Computed values

We ran HSE on substitutional N on the O site in amorphous In-Zn-O (In:Zn = 2:1) (at an O site originally bonded to In at 2.04 Å, In at 2.05 Å, In at 2.11 Å) (remark: a learned potential made the glass; not checked against measurements, and a related check on crystals missed; one site in one model; includes a lasting rearrangement of the glass) and found that its transition level (−1/+1) above E_v is 1.32 eV. We ran optB88-vdW on rev-vdW-DF2 geometries on an ordered monolayer of the carboxylic acid C13H10O2 (R-COOH → RCOO* + ½ H2, R = biphenyl-4-yl) on unmodified copper (111) (remark: this kind of calculation missed its lab check) and found that its SAM packing density with the lowest energy per adsorbate (3.64 vs 4.55 vs 5.21) is 4.55 molecules/nm². When an In atom (bonded to 5 O; 3.92 Å from the defect) at an O vacancy holding one H (charge +1; as H on metal; the missing O was bonded to 2 In and 1 Zn; nearest metals Zn at 1.8 Å, In at 2.1 Å, In at 2.1 Å, Ga at 3.3 Å and Zn at 3.5 Å) in a-InGaZnO4 (cooling rate 3 K/ps) is calculated with HSE06 on r2SCAN geometries (remark: such values missed their lab check, which had only other elements; a learned potential made the glass), the quadrupole coupling constant C_Q of ¹¹⁵In is 106 MHz. When the Sn_As defect in monoclinic As2Te3 (on the 4i site with 6 Te neighbours at a mean 2.87 Å) is calculated with r2SCAN+rVV10, the unpaired electron count at charge +1 is 0.0, the unpaired electron count at charge 0 is 1, the unpaired electron count at charge -1 is 0.0 and the Sn local moment for q = 0 (PAW sphere) is 0.09 μB. When a Ga atom (bonded to 4 O; 3.42 Å from the defect) at interstitial H (charge -1; as H on metal; nearest metals Ga at 1.6 Å, Ga at 2.5 Å, Zn at 2.8 Å, Zn at 2.9 Å and Zn at 3.4 Å) in amorphous indium gallium zinc oxide with an atomic ratio of In:Ga:Zn = 1:3:2 is calculated with HSE06 on r2SCAN geometries (remark: such values missed their lab check; a learned potential made the glass; usually not the lowest form at this charge; includes a lasting rearrangement of the glass), the ⁷¹Ga quadrupole coupling constant (C_Q) is -9.3 MHz. When the reaction Ru(C2H5)Cp(CO)2* + H* → RuCp(CO)2* + C2H6* on Ru(0001) is calculated with rev-vdW-DF2 (remark: this method puts whole depositions too far uphill), the ΔE_rxn (species adsorbed separately) is -0.83 eV. When interstitial O in amorphous In-Ga-Zn oxide (In:Ga:Zn = 2:1:3) (at a site where it rests at charge 0 as a peroxide ion, with O bonded to Zn at 1.95 Å, Zn at 1.97 Å, Zn at 2.43 Å, and O bonded to Zn at 1.95 Å, In at 2.22 Å) is calculated with DD-PBE0 (remark: a learned potential made the glass; not checked against measurements, and a related check on crystals missed; a single hole may be bound too weakly; one site in one model; a lower form of another sort isn't counted), the acceptor level (−1/0) below E_c is 0.32 eV, the double acceptor level (−2/−1) below E_c is 1.81 eV, the acceptor level (−1/0) above E_v is 2.71 eV and the double acceptor level (−2/−1) above E_v is 1.22 eV. We ran harmonic transition-state theory on RPBE//rev-vdW-DF2 on the reaction Si2H6* → 2 SiH3* on Si-terminated TiSi(210) (axes b < c < a) and found that its common logarithm of the rate constant of the back reaction in s⁻¹ per site, at 300 °C and unit coverages is 8.2 and its common logarithm of the reaction probability per molecule striking the surface from the gas at 300 °C is -2.4.